First-principles data

* SrCd2InGe [I4mm]: BEEF-vdW density of states N(E) averaged over approximately EF ± 0.2 eV 0.247 states/eV per atom